Simulation summary

We ran DFT-PBEsol on RuTe₂ (ruthenium ditelluride) (Pa-3, no. 205) and found that its density of states N(E) averaged over approximately EF ± 0.4 eV is 0.655 states/eV per atom, its VRH shear modulus G is 83.85 GPa, its Hill-averaged Young's modulus is 207.7 GPa, its elastic stiffness constant C11 is 275.9 GPa, its elastic stiffness constant C12 is 60.59 GPa and its elastic stiffness constant C44 is 70.89 GPa. We ran DFT (r2SCAN) on cesium magnesium silver selenide (CsMgAgSe₂) (Cmme, no. 67) and found that its calculated VBM–CBM gap is 2.6 eV. When KNa₂PO₃S (Cm, no. 8) is calculated with DFT (LDA) (remark: doubtful), the harmonic average of the effective mass of holes over crystal directions is 3.501 m_e. When the Pt-Ag-In compound Pt₂AgIn (P4/mmm, no. 123) is calculated with DFT (r2SCAN) (remark: without LO-TO splitting), the highest Γ-point phonon frequency is 180 cm⁻¹.